First-principles data

formula	symmetry	system	method	remark	result
VInBaF₆	#149	-	optPBE-vdW	-	net spin moment 0.22 μB/atom
Hf₄CN₂	#1	-	HSE	-	average DOS within approximately ±0.4 eV of the Fermi level 0.230 states/eV per atom
Bi₂NiNb₆	#189	-	r²SCAN	-	calculated energy gap 0.00 eV
MoSrF₆	#225	-	LDA	doubtful: it includes the strain energy of another functional's geometry	E_f -3.15 eV/atom
As₂TeO₆	#41	-	HSE	-	onset of the high-absorption region (α ≥ 10/μm) 4.257 eV; reflectivity R(λ = 589 nm) 12.90 %; n(589 nm) 2.121; Im(ñ) at 589 nm 0.014; n(193 nm) 2.354; Im(ñ) at 193 nm 0.949
CoPd5	P-6m2	-0.8% biaxial strain in the (0001) plane	r²SCAN+rVV10	-	net spin moment 0.65 μB/atom
Al₉Fe₂	#14	-	LDA	-	average DOS within approximately ±0.4 eV of the Fermi level 0.462 states/eV per atom
W₂ZnY₂Pb₂O₁₂	#148	+1% biaxial (0001) strain at constant perpendicular cell length	HSE	-	calculated Eg (direct) 3.797 eV